Calculated properties

With r²SCAN, we obtain for Ru3Ge in P63/mmc a net magnetization of 0.52 Bohr magnetons per atom.
Calculations on ThSiO4 in I41/amd with r²SCAN yield a net magnetization of 0.00 Bohr magnetons per atom.
With r²SCAN, we obtain for MgBe2Al2N4 in P-3m1 a net magnetization of 0.00 Bohr magnetons per atom.
Calculations on Mg2InPSe2 in No. 44 with r²SCAN+rVV10 yield a net magnetization of 0.00 Bohr magnetons per atom.
With r²SCAN+rVV10, we obtain for Cs2ZnTe2 in No. 12 a net magnetization of 0.00 Bohr magnetons per atom.
Calculations on TaMnCoAl in F-43m with r²SCAN yield a net magnetization of 0.00 Bohr magnetons per atom.
With r²SCAN+rVV10, we obtain for PaOI3 in No. 62 a net magnetization of 0.00 Bohr magnetons per atom.
Calculations on MoZn15 in P-6m2 with r²SCAN+rVV10 yield a net magnetization of 0.00 Bohr magnetons per atom.
With r²SCAN+rVV10, we obtain for Ba(O2)2 in No. 194 a net magnetization of 0.40 Bohr magnetons per atom.
With r²SCAN+rVV10, we obtain for Rb4Gd2MgHfO8 in No. 63 a net magnetization of 0.00 Bohr magnetons per atom.
Calculations on Sc3Zr6C8 in No. 148 with r²SCAN (remark: the magnetic order is undecided) yield a net magnetization of 0.05 Bohr magnetons per atom.
Calculations on Ti3Si2 in No. 182 with r²SCAN (remark: the magnetic order is undecided) yield a net magnetization of 0.01 Bohr magnetons per atom.
Calculations on Mg2Zr6N9 in Cmcm with r²SCAN yield a net magnetization of 0.00 Bohr magnetons per atom.
With r²SCAN+U, we obtain for MnV2(PO4)2 in P21/c a net magnetization of 0.00 Bohr magnetons per atom.
Calculations on Ba7Ta6O21 in No. 186 with r²SCAN yield a net magnetization of 0.00 Bohr magnetons per atom.
With r²SCAN, we obtain for BaCu2Te2 in No. 62 a net magnetization of 0.00 Bohr magnetons per atom.
Calculations on NaGdOs3Si3 in No. 129 with r²SCAN (remark: the magnetic order is undecided) yield a net magnetization of 0.00 Bohr magnetons per atom.
With r²SCAN+rVV10, we obtain for CsRb3Cd4Cl12 in Im-3 a net magnetization of 0.00 Bohr magnetons per atom.
With HSE, we obtain for Cs2MgSiS4 in No. 70 a net magnetization of 0.00 Bohr magnetons per atom.
With HSE06+D3, we obtain for CoSiN2 in No. 122 a net magnetization of 0.00 Bohr magnetons per atom.
Calculations on B3AsP2 in No. 156 with r²SCAN yield a net magnetization of 0.00 Bohr magnetons per atom.
With r²SCAN+U, we obtain for Ti8O15 in No. 2 a net magnetization of 0.00 Bohr magnetons per atom.
Calculations on LiMgScNb6O11 in No. 11 with r²SCAN yield a net magnetization of 0.00 Bohr magnetons per atom.
With r²SCAN, we obtain for Nb3InC2 in P63/mmc a net magnetization of 0.00 Bohr magnetons per atom.
With r²SCAN+D4, we obtain for ZrTe3 in No. 11 a net magnetization of 0.00 Bohr magnetons per atom.
With r²SCAN, we obtain for Li3TaO4 in I-43m a net magnetization of 0.00 Bohr magnetons per atom.
With r²SCAN, we obtain for HoCd2NbO6 in P21 (remark: 4f moments left out) a net magnetization of 0.00 Bohr magnetons per atom.
With HSE, we obtain for AgZn2InS4 in No. 31 a net magnetization of 0.00 Bohr magnetons per atom.
Calculations on NbAl in No. 65 with r²SCAN yield a net magnetization of 0.00 Bohr magnetons per atom.
With r²SCAN, we obtain for Ni8Ru in No. 139 a net magnetization of 0.87 Bohr magnetons per atom.
Calculations on HfMoC2 in P63/mmc with r²SCAN yield a net magnetization of 0.00 Bohr magnetons per atom.
Calculations on NaCu4Cd2Ga5 in No. 127 with r²SCAN yield a net magnetization of 0.00 Bohr magnetons per atom.